DFT results

We ran r2SCAN meta-GGA on a (010)-oriented surface of AgRb2Cl7 (space group C2/m) (thickness t = 13.7 Å) and found that its CBM depth below vacuum is 6.3 eV.

When a (100)-oriented surface of Zn2SnCdTe4 (space group I-4) (thickness t = 9.8 Å) is calculated with r²SCAN+rVV10, the CBM depth below vacuum is 4.3 eV.

When the (100) surface of BaMgPF (space group P4/nmm) (8.6 Å film) is calculated with DFT (PBEsol), the CBM depth below vacuum is 2.4 eV.

When a (100) surface slab of NiBaO2 (slab thickness of about 14 Å) is calculated with HISS, the CBM depth below vacuum is 3.1 eV.